First-principles data

Crystal, Symmetry, Method, Result
Ta8Au, I4/mmm, r²SCAN, field gradient Vzz (Au) 7.13 ×10²¹ V/m²; field gradient's asymmetry (Au) 0.00; quadrupole coupling size (Au) 94.4 MHz; highest NQR line (Au) 47.2 MHz
Y3Mg3RhIrCu, P-6, r²SCAN, field gradient Vzz (Ir) 17.4 ×10²¹ V/m²; field gradient's asymmetry (Ir) 0.00; quadrupole coupling size (Ir) 343 MHz; highest NQR line (Ir) 172 MHz